First-principles data

## NaCuFe2S4 (P1)
r2SCAN meta-GGA results
net spin moment: 0.00 μB per atom

## MoO2F (P4/mmm)
r²SCAN+rVV10 results
net spin moment: 0.00 μB per atom

## Hf3Nb2Os4Pd (P4/mmm)
r2SCAN meta-GGA results
net spin moment: 0.00 μB per atom

## CoTiF8 (C2/m)
r²SCAN+U results
net spin moment: 0.00 μB per atom

## RbNbF6 (R3m)
DFT (PBE) results
net spin moment: 0.00 μB per atom

## Li2BeSiO4 (Pmn21)
r2SCAN meta-GGA results
net spin moment: 0.00 μB per atom

## InAl3P4 (P-43m)
HSEsol results
net spin moment: 0.00 μB per atom

## Re2OsAl4Si2 (P4/mmm)
r2SCAN meta-GGA results
net spin moment: 0.00 μB per atom

## MgCoO3 (R-3)
r2SCAN meta-GGA results
net spin moment: 0.00 μB per atom

## Na2GeO2Te (Cc)
r2SCAN meta-GGA results
net spin moment: 0.00 μB per atom

## Ba2PbTiO6 (Fm-3m)
r²SCANh results
net spin moment: 0.00 μB per atom

## tetragonal Cu2S
r²SCANh results
net spin moment: 0.00 μB per atom